First-principles data

compound  symmetry  system  theory  remark  result
cubic silicon (Si)  #227  perfect screw dislocation, Burgers vector 1/2⟨110⟩, line along ⟨110⟩, core structure: shuffle set, in the middle of a six-membered ring, dipole array with cores 19 Å apart  dielectric-dependent r2SCAN hybrid on r2SCAN geometries  the same calculation in r2SCAN missed its lab check; the lowest core is split in two, so its energy depends on the cell  relative core energy ΔE_core (vs the r2SCAN ground-state core) 0.254 eV/Å
GaAs  F-43m  Frank partial of vacancy type, Burgers vector 1/3⟨111⟩, line along ⟨110⟩, fault plane (111), core structure: 5/7 ring, with every atom fourfold, dipole array with cores 17 Å apart  dielectric-dependent r2SCAN hybrid on r2SCAN geometries  the same calculation in r2SCAN missed its lab check; the cell has little or no gap, so it may not be converged; an electronic state is unsure  core energy relative to the lowest-energy core structure in r2SCAN, average of the As and Ga cores 0.217 eV/Å
cubic carbon (C)  #227  perfect screw dislocation, Burgers vector 1/2⟨110⟩, line along ⟨110⟩, core structure: glide set, reconstructed with a double period, dipole array with cores 12 Å apart  HSE06 on r2SCAN geometries  the same calculation in r2SCAN missed its lab check; the lowest structure's cores lie off even spacing, which raises its energy a little  relative core energy ΔE_core (vs the r2SCAN ground-state core) 0.182 eV/Å
cubic boron arsenide (BAs)  #216  Frank partial of vacancy type, Burgers vector 1/3⟨111⟩, line along ⟨110⟩, fault plane (111), core structure: 5/7 ring, with every atom fourfold, dipole array with cores 14 Å apart  r2SCAN meta-GGA  this method missed its lab check; the cell has little or no gap, so it may not be converged; the structures' cores lie at unlike spacings  core energy relative to the lowest-energy core structure in r2SCAN, average of the As and B cores 0.379 eV/Å
Ge  Fd-3m  perfect 60° dislocation, Burgers vector 1/2⟨110⟩, line along ⟨110⟩, glide plane (111), core structure: shuffle set, reconstructed, split or spread over 6 Å, dipole array with cores 18 Å apart  HSE06 on r2SCAN geometries  the same calculation in r2SCAN missed its lab check; the cell has little or no gap, so it may not be converged; a split core, whose energy depends on the cell; depends a little on where the elastic correction puts the line; an electronic state is unsure; the structures' cores lie at unlike spacings  relative core energy ΔE_core (vs the r2SCAN ground-state core) 0.066 eV/Å
cubic aluminum antimonide (AlSb)  #216  90° Shockley partial, Burgers vector 1/6⟨112⟩, line along ⟨110⟩, glide plane (111), core structure: glide set, with the single-period reconstruction, dipole array with cores 21 Å apart  HSE06 on r2SCAN geometries  the same calculation in r2SCAN missed its lab check; the cell has little or no gap, so it may not be converged; an electronic state is unsure  core energy relative to the lowest-energy core structure in r2SCAN, average of the Al and Sb cores 0.045 eV/Å
cubic indium arsenide (InAs)  #216  perfect screw dislocation, Burgers vector 1/2⟨110⟩, line along ⟨110⟩, core structure: glide set, reconstructed with a double period, dipole array with cores 21 Å apart  r2SCAN meta-GGA  this method missed its lab check; the lowest core is split in two, so its energy depends on the cell  relative core energy ΔE_core (vs the r2SCAN ground-state core) 0.014 eV/Å
hexagonal indium nitride (InN)  #186  threading mixed (a+c) dislocation, Burgers vector 1/3⟨11-23⟩, line along [0001], glide plane (1-100), core structure: 5/7 ring, dipole array with cores 21 Å apart  HSE06 on r2SCAN geometries  the same calculation in r2SCAN missed its lab check; the cell has little or no gap, so it may not be converged; an electronic state is unsure; the lowest core is split in two, so its energy depends on the cell; the structures' cores lie at unlike spacings  relative core energy ΔE_core (vs the r2SCAN ground-state core) 0.221 eV/Å
cubic boron phosphide (BP)  #216  Frank partial of vacancy type, Burgers vector 1/3⟨111⟩, line along ⟨110⟩, fault plane (111), core structure: 5/7 ring, with every atom fourfold, dipole array with cores 13 Å apart  dielectric-dependent r2SCAN hybrid on r2SCAN geometries  the same calculation in r2SCAN missed its lab check; the cell has little or no gap, so it may not be converged; an electronic state is unsure; the structures' cores lie at unlike spacings  core energy relative to the lowest-energy core structure in r2SCAN, average of the B and P cores 0.377 eV/Å
cubic zinc selenide (ZnSe)  #216  90° Shockley partial, Burgers vector 1/6⟨112⟩, line along ⟨110⟩, glide plane (111), core structure: glide set, unreconstructed, dipole array with cores 19 Å apart  r2SCAN meta-GGA  this method missed its lab check; the structures' cores lie at unlike spacings  core energy relative to the lowest-energy core structure in r2SCAN, average of the Se and Zn cores 0.004 eV/Å
cubic silicon carbide (SiC)  #216  perfect screw dislocation, Burgers vector 1/2⟨110⟩, line along ⟨110⟩, core structure: shuffle set, in the middle of a six-membered ring, dipole array with cores 15 Å apart  dielectric-dependent r2SCAN hybrid on r2SCAN geometries  the same calculation in r2SCAN missed its lab check; the lowest core is split in two, so its energy depends on the cell  relative core energy ΔE_core (vs the r2SCAN ground-state core) 0.241 eV/Å
cubic aluminum arsenide (AlAs)  #216  90° Shockley partial, Burgers vector 1/6⟨112⟩, line along ⟨110⟩, glide plane (111), core structure: glide set, with the single-period reconstruction, dipole array with cores 20 Å apart  r2SCAN meta-GGA  this method missed its lab check; the cell has little or no gap, so it may not be converged  core energy relative to the lowest-energy core structure in r2SCAN, average of the Al and As cores 0.035 eV/Å
cubic gallium antimonide (GaSb)  #216  perfect screw dislocation, Burgers vector 1/2⟨110⟩, line along ⟨110⟩, core structure: shuffle set, in the middle of a six-membered ring, dipole array with cores 21 Å apart  r2SCAN meta-GGA  this method missed its lab check; the lowest core is split in two, so its energy depends on the cell  relative core energy ΔE_core (vs the r2SCAN ground-state core) 0.103 eV/Å
GaP  F-43m  perfect screw dislocation, Burgers vector 1/2⟨110⟩, line along ⟨110⟩, core structure: shuffle set, in the middle of a six-membered ring, dipole array with cores 19 Å apart  HSE06 on r2SCAN geometries  the same calculation in r2SCAN missed its lab check; the lowest core is split in two, so its energy depends on the cell  relative core energy ΔE_core (vs the r2SCAN ground-state core) 0.070 eV/Å
hexagonal aluminum nitride (AlN)  #186  threading edge (a-type) dislocation, Burgers vector 1/3⟨11-20⟩, line along [0001], glide plane (1-100), core structure: 5/7 ring, dipole array with cores 18 Å apart  dielectric-dependent r2SCAN hybrid on r2SCAN geometries  the same calculation in r2SCAN missed its lab check; depends a little on where the elastic correction puts the line; microscopy shows another core structure; its two lowest structures tie in other cells; the structures' cores lie at unlike spacings  relative core energy ΔE_core (vs the r2SCAN ground-state core) 0.336 eV/Å